Calculated properties

[DFT-LDA] antipolar orthorhombic (Pbca) HfO2 with Sr on 3.12% of the cation sites and compensating vacancies on 1.56% of the O sites, clamped to the polar phase's (111) plane at +3% biaxial strain, in its own lowest orientation, one quasi-random Hf31SrO63 cell (remark: not checked against measurements): calculated band gap (counting any defect levels) = 4.05 eV
[r²SCAN+rVV10] intralayer Hf interstitial in free-standing monolayer 1T-HfSe2 (remark: a shallow level, mostly set by the cell's size; depends on the cell's size; the same atoms are lower as another defect; such values missed their lab check): (+/0) level relative to the valence band maximum = 0.78 eV, (+/0) level's depth below the conduction band minimum = 0.17 eV, (+1/0) charge transition level relative to the vacuum level = -5.12 eV
[rev-vdW-DF2] SiHOC(CH3)(CHC(CH3)(O)) adsorption on Ni/Si-terminated NiSi(111) (remark: this method missed its lab check): formation energy with CH4(g), H2O(g), SiH4(g) and H2(g) as reference species = 2.72 eV
[DD-r²SCAN] beta-trisilicon tetranitride (P63/m), Se substituting for N, N site with 3 Si ligands, mean bond length 1.73 Å, net spin moment 1 μB when the charge is +2 and 0 μB when it is +1, metastable geometry at charge +1 (remark: such barriers missed their lab check, and real ones can be far lower): classical hole-capture energy barrier from the crossing of the configuration-coordinate curves, initial charge +1 = 0.00 eV, Marcus barrier for hole capture in charge state +1 = 0.00 eV
[HSE06 on r²SCAN+rVV10 geometries] wurtzite AlN with Zr on 6.25% of the cation sites and compensating vacancies on 2.08% of the cation sites, stress-free, one quasi-random Al44Zr3N48 cell, uniform polarization reversal through the layered hexagonal structure (remark: not checked against measurements): energy barrier for polarization reversal = 158.5 meV per formula unit
[transition-state theory on optB88-vdW//r²SCAN+rVV10] amorphous Al2O3 with 7.2 OH sites per square nanometer on which Ru(PhEt)(Et-chd) has chemisorbed by Ru-O bond formation and H transfer from surface O-H to the Et-chd ligand, reaction Ru(PhEt)(Et-chd·H)* + H2 → RuH(PhEt)(Et-chd·H)* + H* (with that H on an atom that held the fragment), 1.11 nm² surface unit cell, gas-phase pressure of 10 Pa (remark: not checked against measurements; a by-product's leaving isn't counted; a lower path may exist; a product has no bond to the surface, and might desorb; one patch of a glass that a learned potential made; other bonds change too; the adsorbed and transition states count from slightly different forms of the surface; the product can fall back, so it assumes a further step that takes 1 s; the reference surface relaxed to a lower form; the slab has a lower form; the surface rearranged as it relaxed; with estimated vibrations): log10 of the net turnover frequency in s⁻¹ at 150 °C, neglecting competing reactions = -5.5, log10 of the net turnover frequency in s⁻¹ at 250 °C, neglecting competing reactions = -3.7, log10 of the net turnover frequency in s⁻¹ at 350 °C, neglecting competing reactions = -2.6, log10 of the net turnover frequency in s⁻¹ at 450 °C, neglecting competing reactions = -3.1
[B2GP-PLYP-D3(BJ)//ωB97X-D3(BJ)] gas-phase dissociation Ni(CO)2(SMe2) → Ni(CO)(SMe2) + CO (remark: not checked against measurements): BDE(0 K) = 1.76 eV
[LAK on r²SCAN geometries] amorphous In-Zn oxide (In:Zn = 1:5), Zn atom (bonded to 4 O; 2.52 Å from the defect) at interstitial H (charge -1; as a hydroxyl; nearest metals Zn at 2.4 Å, Zn at 2.5 Å, In at 2.6 Å, Zn at 2.7 Å and In at 2.9 Å) (remark: such values missed their lab check; a learned potential made the glass; it may ionize in a larger cell; metals trap two of the electrons, and in HSE06 such forms are almost never as stable as charge +1): ⁶⁷Zn quadrupole coupling C_Q (eQV_zz/h) = 23.5 MHz